## α-alumina, Vac_O–Ga_Al center, net spin 0 μB at charge +2 and 1 μB at charge +1, in a metastable form at charge +1
DD-r²SCAN results
remark: one charge is never the lowest (negative U)
ε(+2/+1) − Ev: 4.53 eV
Ec − ε(+2/+1): 5.62 eV

## MgZn3Se4 (P-43m, #215), point defect Rh_Mg, an ordered alloy
DD-RSH-CAM results
remark: less sure for a partly filled d or f shell; a charge may not be stable
ε(+2/+1) − Ev: 0.13 eV
Ec − ε(+2/+1): 3.25 eV